LaIBr2 (Cmc21) | HSE06+D3(BJ) | hole effective mass (harmonic mean over directions): 0.688 m₀ | G_VRH: 13.83 GPa | VRH-averaged elastic modulus E: 35.09 GPa | Γ-point frequency of the computational cell's topmost phonon branch: 169.4 cm^-1 | mixing enthalpy with respect to Cmcm LaI3 and Cmcm LaBr3: 12.52 meV per atom | polycrystalline Poisson's ratio ν (Hill average): 0.269
NaRhTe2 (R-3m) | r2SCAN+D3(BJ)-ATM (remark: doubtful) | ε_s: 19.2